{"compound": "trigonal InGaP2", "space_group": "P3m1", "system": "(11-20) surface plane, 4.0-Å-thick slab", "method": "DFT (PBEsol)", "ionisation energy [eV]": 5.69}
{"compound": "β-silicon nitride", "system": "(0001) surface plane, 4.4-Å-thick slab", "method": "rev-vdW-DF2", "ionisation energy [eV]": 5.97}
{"compound": "monoclinic Ge2SeTe", "space_group": "P21/m", "system": "2D sheet, 2L", "method": "HSE06@PBE", "ionisation energy [eV]": 4.32}
{"compound": "trigonal Ga2SeS", "space_group": "P3m1", "system": "2D sheet, 3L", "method": "HSE06@PBE", "remark": "doubtful", "ionisation energy [eV]": 6.29}